DFT results

Compound  Symmetry  System  Method  Result
FeNiBP  Pm  at 8 GPa  PBEsol  longest distance from P to its first shell of neighbours 2.320 Å; change in volume -3.055 %
monoclinic ordered GaP₀.₅Sb₀.₂₅As₀.₂₅  Cm, No. 8  -2.4% biaxial strain in the (001) plane  PBEsol  longest distance from P to its first shell of neighbours 2.399 Å; strain normal to the (001) plane 1.776 %
monoclinic CrCsP₂Se₇  C2, No. 5  at 0.5 GPa  PBE  longest distance from P to its first shell of neighbours 2.325 Å; change in volume -4.774 %
Na4AuCuP2  C2/m  -1.5% biaxial strain in the (100) plane  PBE  longest distance from P to its first shell of neighbours 2.416 Å; strain normal to the (100) plane 0.963 %
monoclinic P₂Pb₂S₇  C2, No. 5  -0.5% uniaxial strain along [001]  PBEsol  longest distance from P to its first shell of neighbours 2.151 Å; mean transverse strain 0.254 %
As2P5I3  Cm  at 4 GPa  PBE+D3(BJ)  longest distance from P to its first shell of neighbours 2.473 Å; change in volume -15.47 %
orthorhombic AuNa₂P  Cmcm, No. 63  +0.5% uniaxial strain along [001]  PBE  longest distance from P to its first shell of neighbours 2.407 Å; mean transverse strain -0.117 %
Na3MnCPO7  P21/m  +1% uniaxial strain along [001]  PBEsol  longest distance from P to its first shell of neighbours 1.561 Å; mean transverse strain -0.363 %